{"compound": "Ca₂Sc₃Ge₄", "space_group": "Pnma, orthorhombic", "method": "DFT-r2SCAN", "total magnetic moment per atom [μ_B/atom]": 0.00}
{"compound": "InP₄O₁₁", "space_group": "P1̄, triclinic", "method": "r2SCAN+rVV10", "total magnetic moment per atom [μ_B/atom]": 0.00}
{"compound": "LiMg₂Hf₄B₁₂H", "space_group": "R3m, rhombohedral", "method": "DFT-r2SCAN", "total magnetic moment per atom [μ_B/atom]": 0.00}
{"compound": "Co₅Pt₄Ge", "space_group": "P4/m, tetragonal", "method": "DFT-r2SCAN", "total magnetic moment per atom [μ_B/atom]": 1.13}
{"compound": "LaOsIrB₂", "space_group": "Fdd2, orthorhombic", "method": "DFT-r2SCAN", "total magnetic moment per atom [μ_B/atom]": 0.00}
{"compound": "NaCaP", "space_group": "P6̄2m, hexagonal", "method": "DFT-r2SCAN", "total magnetic moment per atom [μ_B/atom]": 0.00}
{"compound": "MgBe2Te3", "space_group": "Cmc21", "method": "r2SCAN+rVV10", "total magnetic moment per atom [μ_B/atom]": 0.00}
{"compound": "Ta₃₆AgSi₁₇C₁₈", "space_group": "P6̄m2, hexagonal", "method": "DFT-r2SCAN", "total magnetic moment per atom [μ_B/atom]": 0.00}
{"compound": "Nb2SiBAs2", "space_group": "P-4m2", "method": "DFT-r2SCAN", "total magnetic moment per atom [μ_B/atom]": 0.00}
{"compound": "indium phosphate", "space_group": "P2₁/c, monoclinic", "method": "r2SCAN+rVV10", "total magnetic moment per atom [μ_B/atom]": 0.00}
{"compound": "Sr2Th3Sn3C", "space_group": "P63/mcm", "method": "DFT-r2SCAN", "total magnetic moment per atom [μ_B/atom]": 0.00}
{"compound": "LaTaC2", "space_group": "R-3m", "method": "r2SCAN+rVV10", "total magnetic moment per atom [μ_B/atom]": 0.00}
{"compound": "Ru₅Os₃PdPt", "space_group": "R3m, rhombohedral", "method": "HSE06+D3", "total magnetic moment per atom [μ_B/atom]": 0.00}
{"compound": "CsTi₃Sb₄Te", "space_group": "P6/mmm, hexagonal", "method": "r2SCAN+rVV10", "total magnetic moment per atom [μ_B/atom]": 0.00}
{"compound": "YBi₃O₆", "space_group": "R3c, rhombohedral", "method": "DFT-r2SCAN", "total magnetic moment per atom [μ_B/atom]": 0.00}
{"compound": "Li₂HfGeO₅", "space_group": "P4/nmm, tetragonal", "method": "r2SCAN+rVV10", "total magnetic moment per atom [μ_B/atom]": 0.00}